P at the Σ13 (320)[001] symmetric tilt grain boundary in fcc Cu, one solute atom per 0.69 nm² by r²SCAN (remark: not checked against measurements) -> free-surface segregation energy from a substitutional site in bulk Cu (negative if bound) (solute at its most stable site on either fracture surface) -1.58 eV